{"formula": "ordered NiAl₁.₅In₁.₅", "sg": "P2/m", "xc": "GGA-PBE", "remark": "doubtful: the cell and its end members may not have kept one structure", "energy of mixing ΔE_mix (reference states: NiAl₃ and NiIn₃, both in space group R3̄m) [meV per atom]": 119.0}